## ordered YTa$_{0.5}$Nb$_{0.5}$O$_{4}$ (space group P$\bar{4}$m2), (100)-plane biaxial strain: -0.5%
PET-MAD-S 1.6 (machine-learned potential) results
energy relative to the unstrained cell: 0.736 meV/atom
mean in-plane stress, positive in tension: -1.603 GPa

## TiSi$_{2}$O$_{6}$ (space group C2), [010] axis strained uniaxially by -1.2%
rigid-ion Morse (force field) results
energy relative to the unstrained cell: 0.387 meV/atom
uniaxial stress, positive in tension: -0.703 GPa

## GeSb2SeTe3, sheet, +3.6% uniaxial strain in its plane, at right angles to a shortest lattice vector, other dimensions held
MACE-MPA-0 (machine-learned potential) results
energy relative to the unstrained cell: 5.261 meV/atom
uniaxial stress, positive in tension: 2.071 N/m

## ordered Cd$_{0.5}$Zn$_{0.5}$S$_{0.5}$Se$_{0.5}$ (space group Pmm2), [010] axis strained uniaxially by +3.6%
CHGNet 0.3.0 (machine-learned potential) results
energy relative to the unstrained cell: 3.320 meV/atom
uniaxial stress, positive in tension: 1.088 GPa

## ringwoodite (Mg$_{2}$SiO$_{4}$), [110] axis strained uniaxially by -0.8%
MACE-MPA-0+D3(BJ) (machine-learned potential) results
energy relative to the unstrained cell: 0.562 meV/atom
uniaxial stress, positive in tension: -2.390 GPa

## zinc tin oxide (ZnSnO$_{3}$) (space group R3c), uniaxial strain ∥ [0001]: +1.5%, transverse dimensions constant
PET-OMAD-S (machine-learned potential) results
energy relative to the unstrained cell: 1.876 meV/atom
uniaxial stress, positive in tension: 3.514 GPa

## tetragonal perovskite BaTiO$_{3}$, [110] axis strained uniaxially by +2.4%
rigid-ion Morse (force field) results
remark: doubtful
energy relative to the unstrained cell: 5.032 meV/atom
uniaxial stress, positive in tension: 5.160 GPa

## ordered NiGe$_{0.5}$Si$_{0.5}$ (space group P2$_{1}$/m), (001)-plane biaxial strain: -1%
DFT (PBEsol) results
remark: doubtful
energy relative to the unstrained cell: 2.328 meV/atom

## potassium lanthanum palladium oxide (KLaPdO$_{3}$) (space group C2/m), (010)-plane biaxial strain: -1.6%
SevenNet-l3i5 (machine-learned potential) results
energy relative to the unstrained cell: 3.493 meV/atom
mean in-plane stress, positive in tension: -2.197 GPa

## wolframite-type ScNbO$_{4}$, ε$_{biax}$ = +2% in the (001) plane, all other strains zero
DFT (PBEsol) results
energy relative to the unstrained cell: 10.40 meV/atom
mean in-plane stress, positive in tension: 7.436 GPa

## 4H-Si, (11$\bar{2}$0)-plane biaxial strain: +2%
modified Tersoff (force field) results
energy relative to the unstrained cell: 10.03 meV/atom
mean in-plane stress, positive in tension: 3.717 GPa

## Y6ScInN8 (space group P2/m), +1% biaxial strain in the (001) plane
PET-OMat-S (machine-learned potential) results
energy relative to the unstrained cell: 3.087 meV/atom
mean in-plane stress, positive in tension: 3.448 GPa

## farringtonite Mg$_{3}$P$_{2}$O$_{8}$ (space group P2$_{1}$/c), sheared by +4.5% between the [100] and [010] axes
PET-MAD-S 1.6 (machine-learned potential) results
energy relative to the unstrained cell: 3.011 meV/atom
shear stress: 1.836 GPa

## gallium aluminum arsenide (Ga$_{2}$AlAs$_{3}$) (space group Imm2), [010] axis strained uniaxially by +2%
GFN1-xTB (tight binding) results
energy relative to the unstrained cell: 2.110 meV/atom
uniaxial stress, positive in tension: 1.413 GPa

## ordered In$_{2}$Si$_{0.5}$Ge$_{1.5}$O$_{7}$ (space group R$\bar{3}$m), [1$\bar{1}$00] axis strained uniaxially by -3%
PET-OMat-S (machine-learned potential) results
energy relative to the unstrained cell: 6.090 meV/atom
uniaxial stress, positive in tension: -6.348 GPa

## GeSe, two-dimensional crystal, in-plane strain: +3%, biaxial
SevenNet-0 (machine-learned potential) results
energy relative to the unstrained cell: 8.924 meV/atom
mean in-plane stress, positive in tension: 1.009 N/m

## KLaRu2O6 (space group P4/mmm), +2.4% uniaxial strain along [001]
SevenNet-0 (machine-learned potential) results
energy relative to the unstrained cell: 3.709 meV/atom
uniaxial stress, positive in tension: 3.881 GPa

## HfZrS2Se2, sheet, +1% biaxial strain in its plane
DFT (PBEsol) results
energy relative to the unstrained cell: 2.206 meV/atom
mean in-plane stress, positive in tension: 0.889 N/m

## zinc blende AlAs (space group F$\bar{4}$3m), ε$_{biax}$ = -4.5% in the (110) plane, all other strains zero
GFN1-xTB (tight binding) results
energy relative to the unstrained cell: 48.74 meV/atom
mean in-plane stress, positive in tension: -8.832 GPa

## B20 CoSi (space group P2$_{1}$3), ε$_{biax}$ = -3% in the (001) plane, all other strains zero
GFN1-xTB (tight binding) results
energy relative to the unstrained cell: 33.21 meV/atom
mean in-plane stress, positive in tension: -16.95 GPa

## Sn3Ge4Si3 (space group Cm), +2% biaxial strain in the (11-20) plane
DFT (PBEsol) results
energy relative to the unstrained cell: 7.418 meV/atom
mean in-plane stress, positive in tension: 2.289 GPa

## K$_{6}$Si$_{2}$O$_{7}$ (space group P2$_{1}$/c), uniaxial strain ∥ [010]: +2.4%, transverse dimensions constant
r2SCAN meta-GGA results
energy relative to the unstrained cell: 2.519 meV/atom
uniaxial stress, positive in tension: 1.934 GPa

## β-Ag$_{2}$Te (space group P2$_{1}$/c), (010)-plane biaxial strain: -0.8%
r2SCAN meta-GGA results
energy relative to the unstrained cell: 0.941 meV/atom
mean in-plane stress, positive in tension: -0.816 GPa

## SnWO5 (space group Pm), -2.4% uniaxial strain along [100]
SevenNet-0 (machine-learned potential) results
energy relative to the unstrained cell: 5.777 meV/atom
uniaxial stress, positive in tension: -5.551 GPa